crystal	space group	system	functional	remark	result
Ir (iridium)	Fm-3m	freestanding 1.78 nm thick membrane with (111) surface orientation, made, 8 atomic layers, with 7.8 N atoms/nm² adsorbed in an ordered layer on the top face, 300 K, current along [10-1]	RPBE on rescaled r2SCAN geometries	not checked against measurements	ballistic electrical conductance per unit width with a rigid -0.2 eV shift of the Fermi level 33.9 G₀/nm; ballistic electrical conductance per unit width with a rigid -0.1 eV shift of the Fermi level 34.2 G₀/nm; ballistic electrical conductance per unit width with a rigid +0.1 eV shift of the Fermi level 33.2 G₀/nm; ballistic electrical conductance per unit width with a rigid +0.2 eV shift of the Fermi level 32.9 G₀/nm
Ru (ruthenium)	P63/mmc	freestanding 1.71 nm thick membrane with (0001) surface orientation, made, 8 atomic layers, with 7.9 O atoms/nm² adsorbed in an ordered layer on the top face, 300 K, current along [1-100]	PBEsol on rescaled r2SCAN geometries	not checked against measurements	ballistic electrical conductance per unit width with a rigid -0.2 eV shift of the Fermi level 29.7 G₀/nm; ballistic electrical conductance per unit width with a rigid -0.1 eV shift of the Fermi level 28.7 G₀/nm; ballistic electrical conductance per unit width with a rigid +0.1 eV shift of the Fermi level 30.2 G₀/nm; ballistic electrical conductance per unit width with a rigid +0.2 eV shift of the Fermi level 30.1 G₀/nm
CoSi2	Fm-3m	free-standing 1.24 nm thick (100) film, 9 atomic layers, both faces Si-terminated, with 7.1 F atoms/nm² adsorbed in an ordered layer on the top face, 300 K, current along [011]	PBEsol on rescaled r2SCAN geometries	not checked against measurements	ballistic electrical conductance per unit width with a rigid -0.2 eV shift of the Fermi level 12.8 G₀/nm; ballistic electrical conductance per unit width with a rigid -0.1 eV shift of the Fermi level 12.5 G₀/nm; ballistic electrical conductance per unit width with a rigid +0.1 eV shift of the Fermi level 12.4 G₀/nm; ballistic electrical conductance per unit width with a rigid +0.2 eV shift of the Fermi level 10.8 G₀/nm
WSi2	I4/mmm	free-standing 1.14 nm thick (110) film, 5 atomic layers, 300 K, current along [1-10]	PBEsol + non-self-consistent spin-orbit coupling on rescaled r2SCAN geometries	not checked against measurements	ballistic electrical conductance per unit width with a rigid -0.2 eV shift of the Fermi level 6.41 G₀/nm; ballistic electrical conductance per unit width with a rigid -0.1 eV shift of the Fermi level 6.50 G₀/nm; ballistic electrical conductance per unit width with a rigid +0.1 eV shift of the Fermi level 6.84 G₀/nm; ballistic electrical conductance per unit width with a rigid +0.2 eV shift of the Fermi level 7.20 G₀/nm
Cu	Fm-3m	free-standing 1.79 nm thick (100) film, 10 atomic layers, 300 K, current along [011]	r²SCAN	not checked against measurements	Sharvin conductance per unit width 27.0 G₀/nm; ballistic Landauer conductance per cross-sectional area G/A 1.17 ×10¹⁵ S/m²; conductance per unit cross section relative to bulk in the ballistic limit 0.995; bulk-normalized conductivity (CRTA, same τ as bulk) 0.941
TaAs (tantalum arsenide)	I41md	freestanding 0.67 nm thick membrane with (112) surface orientation, made, 6 atomic layers, unlike faces with the top one Ta-terminated, 300 K, current along [1-10]	PBEsol + non-self-consistent spin-orbit coupling on rescaled r2SCAN geometries	not checked against measurements; functionals differ widely on its moments; very sensitive to the Fermi level	ballistic electrical conductance per unit width with a rigid -0.2 eV shift of the Fermi level 3.19 G₀/nm; ballistic electrical conductance per unit width with a rigid -0.1 eV shift of the Fermi level 2.84 G₀/nm; ballistic electrical conductance per unit width with a rigid +0.1 eV shift of the Fermi level 2.69 G₀/nm; ballistic electrical conductance per unit width with a rigid +0.2 eV shift of the Fermi level 2.93 G₀/nm
Mo	Im-3m	free-standing 0.46 nm thick (111) film, 5 atomic layers, 300 K, current along [10-1]	r²SCAN	not checked against measurements; very sensitive to the Fermi level	Sharvin conductance per unit width 1.54 G₀/nm; ballistic Landauer conductance per cross-sectional area G/A 0.263 ×10¹⁵ S/m²; conductance per unit cross section relative to bulk in the ballistic limit 0.228; bulk-normalized conductivity (CRTA, same τ as bulk) 0.0654
MoSi2 (molybdenum disilicide)	I4/mmm	freestanding 1.17 nm thick membrane with (001) surface orientation, made, 9 atomic layers, both faces Si-terminated and cut 1.29 Å above the next Mo layer, with 9.7 Cl atoms/nm² adsorbed in an ordered layer on the top face, 300 K, current along [010]	PBEsol on rescaled r2SCAN geometries	not checked against measurements; the adsorbed atoms are so close that they probably repel and overlap	Sharvin conductance per unit width 5.68 G₀/nm; ballistic Landauer conductance per cross-sectional area G/A 0.376 ×10¹⁵ S/m²; conductance per unit cross section relative to bulk in the ballistic limit 3.20; bulk-normalized conductivity (CRTA, same τ as bulk) 2.22; fraction of the adsorbate-free film's ballistic conductance along the same lattice direction 1.49
ZrN (zirconium nitride)	Fm-3m	freestanding 1.72 nm thick membrane with (111) surface orientation, made, 13 atomic layers, both faces Zr-terminated, 300 K, current along [1-21]	r²SCAN	not checked against measurements; magnetic here, unlike the bulk, perhaps spuriously; functionals differ widely on its moments	ballistic electrical conductance per unit width with a rigid -0.2 eV shift of the Fermi level 12.5 G₀/nm; ballistic electrical conductance per unit width with a rigid -0.1 eV shift of the Fermi level 12.9 G₀/nm; ballistic electrical conductance per unit width with a rigid +0.1 eV shift of the Fermi level 13.5 G₀/nm; ballistic electrical conductance per unit width with a rigid +0.2 eV shift of the Fermi level 14.3 G₀/nm
NbAs (niobium arsenide)	I41md	freestanding 1.18 nm thick membrane with (001) surface orientation, made, 8 atomic layers, unlike faces with the top one Nb-terminated, with 8.3 O atoms/nm² adsorbed in an ordered layer on the top face, 300 K, current along the less conductive in-plane <100> axis	PBEsol + non-self-consistent spin-orbit coupling on rescaled r2SCAN geometries	not checked against measurements	ballistic electrical conductance per unit width with a rigid -0.2 eV shift of the Fermi level 6.30 G₀/nm; ballistic electrical conductance per unit width with a rigid -0.1 eV shift of the Fermi level 5.94 G₀/nm; ballistic electrical conductance per unit width with a rigid +0.1 eV shift of the Fermi level 3.95 G₀/nm; ballistic electrical conductance per unit width with a rigid +0.2 eV shift of the Fermi level 3.84 G₀/nm
MoP (molybdenum phosphide)	P-6m2	freestanding 0.56 nm thick membrane with (10-10) surface orientation, made, 4 atomic layers, unlike faces with the top one P-terminated, 300 K, current along [0001]	r²SCAN	not checked against measurements	ballistic electrical conductance per unit width with a rigid -0.2 eV shift of the Fermi level 6.75 G₀/nm; ballistic electrical conductance per unit width with a rigid -0.1 eV shift of the Fermi level 5.52 G₀/nm; ballistic electrical conductance per unit width with a rigid +0.1 eV shift of the Fermi level 4.18 G₀/nm; ballistic electrical conductance per unit width with a rigid +0.2 eV shift of the Fermi level 4.60 G₀/nm
AlIr	Pm-3m	freestanding 0.42 nm thick membrane with (110) surface orientation, made, 2 atomic layers, 300 K, current along [001]	PBEsol on rescaled r2SCAN geometries	not checked against measurements	Sharvin conductance per unit width 5.68 G₀/nm; ballistic Landauer conductance per cross-sectional area G/A 1.04 ×10¹⁵ S/m²; conductance per unit cross section relative to bulk in the ballistic limit 3.04; bulk-normalized conductivity (CRTA, same τ as bulk) 2.10